Simulation summary

cubic C [Fd-3m], substitutional Hg dopant, charge -1, spin 1/2, about C3v symmetry, nucleus: Hg with 4 C at 1.92 to 1.96 Å, part of the defect, 1.96 Å from the atom with the most spin by HSE06 (remark: the isotropic part lacks core polarization) -> smallest-magnitude principal value of the ¹⁹⁹Hg hyperfine tensor -50.8 MHz, ¹⁹⁹Hg hyperfine tensor eigenvalue of intermediate absolute value -1098 MHz, principal ¹⁹⁹Hg hyperfine coupling largest in magnitude -1098 MHz